Simulation summary

crystal & symmetry & case & functional & magnetic moment per atom [Bohr magnetons per atom] \\
\hline
Ca4MnHgO6 & C2/m & - & r²SCAN50 & 0.42 \\
RhCo & I41/amd & (001) surface, 12.9 Å film & r2SCAN & 1.56 \\